Simulation summary

When a freestanding (001)-oriented HfO2 thin film 6 cation layers thick, cut from the ferroelectric orthorhombic Pca2_1 phase (polar axis c, 1×2 cell, with 2 × (OH⁻ added on the positive face and H⁺ added on the negative face), doped with 2 N for O and 1 O vacancy per 52 Å² cell, dopants in the outermost cation layer at the polarization's negative face) is calculated with one-shot HSE06 on r2SCAN+rVV10 orbitals and geometries (remark: not checked against measurements; sensitive to the arrangement of H; the k-mesh can miss a band edge), the ionisation energy (polarization's positive face) is 7.20 eV, the ionisation energy (polarization's negative face) is 7.30 eV, the electron affinity (polarization's positive face) is 2.24 eV, the electron affinity (polarization's negative face) is 2.35 eV and the calculated band gap (counting any surface states) is 4.95 eV.
When a free-standing (100) film of 8 cation layers cut from tetragonal (P42/nmc) ZrO2 (indexed on a 3.6 × 3.6 × 5.2 Å cell, 2×1 cell, bare) is calculated with one-shot HSE06 on r2SCAN+rVV10 orbitals and geometries (remark: not checked against measurements; it may have no barrier to the lower form; only metastable; the k-mesh can miss a band edge), the ionisation energy (face with the higher vacuum level) is 7.77 eV, the ionisation energy (face with the lower vacuum level) is 6.42 eV, the electron affinity (face with the higher vacuum level) is 3.48 eV, the electron affinity (face with the lower vacuum level) is 2.14 eV and the calculated band gap (counting any surface states) is 4.28 eV.
When a free-standing (-111) film of 6 cation layers cut from monoclinic (P21/c) ZrO2 (bare, doped with 1 Ta for Zr and 1 N for O per 44 Å² cell, dopants in the second cation layer) is calculated with r2SCAN+rVV10 (remark: not checked against measurements; the k-mesh can miss a band edge), the ionisation energy (face near the dopants) is 6.86 eV, the ionisation energy (far face) is 6.74 eV, the electron affinity (face near the dopants) is 3.06 eV, the electron affinity (far face) is 2.94 eV and the calculated band gap (counting any surface states) is 3.80 eV.
When a free-standing rutile (P42/mnm) GeO2(100) slab with 6 cation layers (2×2 lateral supercell (A = 51 Å²), top and bottom surfaces each carrying 3 HF) is calculated with r2SCAN+rVV10 (remark: not checked against measurements; sensitive to the arrangement of H; the k-mesh can miss a band edge), the ionisation energy (face with the higher vacuum level) is 8.53 eV, the ionisation energy (face with the lower vacuum level) is 8.00 eV, the electron affinity (face with the higher vacuum level) is 5.66 eV, the electron affinity (face with the lower vacuum level) is 5.14 eV and the calculated band gap (counting any surface states) is 2.86 eV.